Simulation summary

[PBEsol on HSE06 geometries] zinc-blende GaAs (F-43m), (B_Ga + Ga_As) complex, charge +1, spin 1/2, about Cs symmetry, nucleus: Ga with 1 B at 2.09 Å and 2 Ga at 2.57 Å, part of the defect and with the most spin (remark: probably depends on the cell's size): spin density integrated over the atom's Voronoi cell = 0.180 electrons
[DD-PBE0 on HSE06 geometries] wurtzite AlN (P63mc), Ca on Al's site next to Y on Al's site, charge +1, spin 1, about Cs symmetry, nucleus: Ca with 5 N at 2.19 to 2.69 Å, part of the defect, 2.21 Å from the atom with the most spin: spin density integrated over the atom's Voronoi cell = 0.099 electrons
[PBEsol on HSE06 geometries] ferroelectric orthorhombic HfO₂, (Mg_Hf + V_O) complex, charge -1, spin 1/2, on the O site with 3 Hf at a mean 2.10 Å, about C1 symmetry, nucleus: Hf with 6 O at 2.02 to 2.20 Å, with the most spin (remark: the electron may be partly the host's own): spin density integrated over the atom's Voronoi cell = 0.239 electrons
[r2SCAN on HSE06 geometries] monoclinic ZrO2 (P21/c), F on O's site next to interstitial F, charge -1, spin 1/2, on the O site with 3 Zr at a mean 2.09 Å, about C1 symmetry, nucleus: Zr with 7 O at 2.05 to 2.21 Å, 4.08 Å from the atom with the most spin: spin density integrated over the atom's Voronoi cell = 0.012 electrons
[HSE06 hybrid DFT] diamond-cubic Ge, (C_Ge + N_Ge) complex, at the measured lattice, charge 0, spin 1/2, about C3v symmetry, nucleus: Ge with 1 C at 1.99 Å and 3 Ge at 2.47 to 2.50 Å, 1.99 Å from the atom with the most spin, mean of 3 alike: spin density integrated over the atom's Voronoi cell = -0.011 electrons, PAW-sphere s spin population of the atom = -0.004 electrons, net p-electron spin within the atom's projector augmented-wave sphere = -0.020 electrons, d contribution to the site's PAW-sphere spin magnetisation = 0.011 electrons
[PBEsol on HSE06 geometries] diamond cubic Si (Fd-3m), (Se_Si + Hᵢ) complex, charge 0, spin 1/2, about C3v symmetry, nucleus: Si with 3 Si at 2.34 to 2.35 Å and 1 Se at 2.45 Å, with the most spin, mean of 3 alike (remark: the cell is far too small for this state): spin density integrated over the atom's Voronoi cell = 0.065 electrons
[r2SCAN on HSE06 geometries] β-SiC, Co_Si, 3C polytype, charge -2, spin 3/2, about Td symmetry, nucleus: C with 4 Si at 1.87 to 1.90 Å, 4.77 Å from the atom with the most spin, mean of 12 alike: spin density integrated over the atom's Voronoi cell = 0.010 electrons
[r2SCAN on HSE06 geometries] wurtzite GaN, (P_N + Nᵢ) complex, charge 0, spin 1/2, about Cs symmetry, nucleus: P with 1 N at 1.61 Å and 4 Ga at 2.17 to 2.67 Å, part of the defect and with the most spin: spin density integrated over the atom's Voronoi cell = 0.587 electrons